Calculated properties

m-HfO2(001), bare and reconstructed, then with O replaced by 2 F at 5.7 per nm², recoil ejection of HfF from the surface, HfF launched outward along the surface normal with 12.41 eV, all its atoms at one velocity, 3 Hf-O and 3 Hf-F surface bonds, Hf 1.69 Å below the highest atom, 1.06 nm² cell at 0 K, single run, the outgoing fragment being the kicked atoms with any ligands still hanging on, minus any that broke away / r²SCAN molecular dynamics (remark: may be off, as the trajectory didn't conserve energy well) / rise of the departing fragment (at 183.32 fs): 3.51 Å / rise of the departing fragment (at 240.32 fs): 4.01 Å / rise of the departing fragment (at 306.18 fs): 4.51 Å